PF5 adsorbed on α-cristobalite SiO2(101) with 4.9 single silanols per nm², coverage 0.61 per nm², intact / r2SCAN+rVV10 (remark: at best metastable, as a reacted form is lower in r2SCAN+rVV10) / shortest bond length between an P atom of the adsorbate and an O atom of the surface 1.97 angstrom / closest H···F hydrogen-bonding contact, surface O-H as donor 1.86 angstrom / largest change in P-F bond length on adsorption 0.073 angstrom